Computed values

Calculations on CdPb2SeTe2 (I-4m2) with TASK (remark: doubtful) yield an average electron effective mass of 0.56 m₀.